tetragonal Au4Ti (space group #87), (101) surface, d_slab = 10.1 Å | HSE06 | theoretical band gap: 0.0 eV